compound  symmetry  case  functional  remark  result  expt.
Pd2P  Cmc21  -  HSE06  -  volume 14.4 Å³/atom  -
Ti2WMoC3  P1, #1  -  HSE06  -  density of states within about 0.4 eV of the Fermi level 0.277 states/eV per atom  -
MgSc2Zn  P4mm, #99  -  HSEsol  -  density of states within about 0.2 eV of the Fermi level 0.619 states/eV per atom; mean Fermi velocity 4.544 10⁵ m/s  -
PdCu2Sn2  P-6m2, #187  (11-20) face, 8.8-Å-thick slab  PBEsol  -  work function 4.63 eV  -
WTe2 (tungsten ditelluride)  -  Bi_Te center in a sheet, 1 in every 24 substituted  LDA  doubtful: it includes the strain energy of another functional's geometry  substitution energy 1.64 eV  -
LaBi3In4O12  Pm, #6  -  r²SCAN0  -  calculated band gap 5.05 eV  -
LiCuAl2Se4  I-42m  -  r2SCAN  doubtful  hole mass (harmonic mean over directions) 0.786 m_e  -
YScCu2Te4  P2/m, #10  Ti_Y center, 1 in every 4 substituted  PBEsol  doubtful: the moment doesn't fit the electron count, so bands are partly filled on this k-mesh  net spin moment of the cell 0.896 μB; largest spin moment on one atom 0.765 μB  -
Cd2STe  Pmn2_1, #31  (100) face, 10.9-Å-thick slab  PBEsol  -  ionization potential 5.57 eV  -
Nb3Ni2  I4/mmm, #139  (110) face, 6.8-Å-thick slab  HSE06  doubtful: it includes the strain energy of another functional's geometry  surface energy 2.27 J/m2  -
Hf6FeNi  I4/mmm, #139  -  PBEsol  -  elastic constant C33 179.8 GPa; elastic constant C44 60.89 GPa; Poisson's ratio (Hill average) 0.316; longitudinal speed of sound in a polycrystal 3.909 km/s; transverse speed of sound in a polycrystal 2.030 km/s; elastic Debye temperature 257.1 K  -
Pd (palladium)  Fm-3m, #225  (311) face, 8.2-Å-thick slab  vdW-DF-C09  -  calculated band gap 0.00 eV  bulk Pd (Fm-3m): band gap = 0 eV (a metal, no gap)
Zr2Si (dizirconium silicide)  I4/mcm, #140  Sb_Zr center, 1 in every 16 substituted  PBEsol  -  density of states within about 0.4 eV of the Fermi level 0.555 states/eV per atom  -
Li2BaSiSSe3  Cm  As substituting for S, 1 in 8  HSE06  -  calculated widest gap near the Fermi level 1.522 eV; calculated gap between filled and empty levels 1.023 eV; net spin moment of the cell 1 μB; largest spin moment on one atom 0.348 μB  -
Y3Al4Ge2  P31m, #157  Al_Ge⁰ center, 27-atom cell, μi = μi(pure element)  PET-OMat-S (machine-learned potential)  -  formation energy 0.65 eV  -
Y2SnN  P6_3/mmc, #194  (11-20) face, 8.7-Å-thick slab  PBEsol  -  density of states within about 0.2 eV of the Fermi level 0.653 states/eV per atom  -
CoCuAl4  P3m1, #156  -  LDA  -  density of states within about 0.4 eV of the Fermi level 0.518 states/eV per atom; spin polarisation near the Fermi level -10.80 %; largest spin moment on one atom 0.467 μB  -
CsRbPdSe2  C2/m, #12  -  r²SCAN+SOC  -  volume 31.3 Å³/atom  -
Ca4Sn2N  I4_1/amd, #141  C_N center, 1 in every 4 substituted  r2SCAN  -  density of states within about 0.4 eV of the Fermi level 0.436 states/eV per atom  -
Ba2SnBi2  P4/mbm  neutral Sn vacancy, 30-atom cell  r2SCAN  -  density of states within about 0.4 eV of the Fermi level 0.402 states/eV per atom  -
La6RhSn2  P-62m  (10-10) surface, 22.0 Å film  r2SCAN  -  surface energy 0.80 J/m2  -
YNi3Zn2  Cmmm, #65  Y_i⁰ center, 36-atom cell, μi = μi(pure element)  PBEsol  -  formation energy 3.38 eV  -
B19 WIr  Pmma  (110) surface, 8.2 Å film  r2SCAN  -  calculated band gap 0.00 eV  -
IrRhZnSn  F-43m  -  HSE06  doubtful: it includes the strain energy of another functional's geometry  formation energy -0.50 eV/atom  -